Simulation summary

barium copper telluride BaCu$_2$Te$_2$ (Pnma), (001) face, top layer Ba, then Te, from the bulk band edges
functional: r²SCAN+rVV10
E$_{vac}$ − E$_{VBM}$: 3.02 eV

Mn2YO5 (Pbam, #55), neutral oxygen vacancy defect (Vac_O), Wyck. 4h, x/a = 0.15, y/b = 0.07, z/c = 0.5, O-rich chemical potentials
functional: r²SCAN+U
Δμ$_{tot}$: 2 Bohr magnetons

Bi$_6$ZnO$_8$(SO$_4$)$_2$ (C2), (001) face, top layer a half layer of O, then O, from the bulk band edges
functional: HSE06
E$_{vac}$ − E$_{VBM}$: 7.73 eV

C$_2$H$_6$KN$_4$O$_4$P (Fdd2), (110) face, top layer H, then O, N, C (out of CH$_2$), 2 H (out of CH$_2$), H, ON, OH$_2$, 2 N and O, from the bulk band edges
functional: r²SCAN+rVV10
E$_{vac}$ − E$_{VBM}$: 6.89 eV

α-PbO2-type stannic oxide, (010) face, top layer 2 O, then Sn, from the bulk band edges
functional: HSE06
E$_{vac}$ − E$_{CBM}$: 5.62 eV
experiment: SnO2 (P42/mnm): electron affinity = 4.8 eV

copper(I) tetrathiomolybdate (P$\bar{4}$2m), Ta dopant on a Mo site
functional: r²SCAN+rVV10 with HSE06 band edges
trap level E$_t$ − E$_v$ (0/−): 0.76 eV
trap depth E$_c$ − E$_t$ (0/−): 1.07 eV

anti-CdCl2-type cesium monoxide (R$\bar{3}$m), vacancy on the O sublattice
functional: DD-RSH-CAM
remark: further charges may be stable
trap level E$_t$ − E$_v$ (2+/+): 2.00 eV
trap depth E$_c$ − E$_t$ (2+/+): 1.43 eV
trap level E$_t$ − E$_v$ (+/0): 2.96 eV
trap depth E$_c$ − E$_t$ (+/0): 0.48 eV

Ag$_3$SbBr$_8$ (R$\bar{3}$m)
functional: r²SCAN+rVV10
magnetization: 0.052 T
electron spin polarisation at ε$_F$: -56 %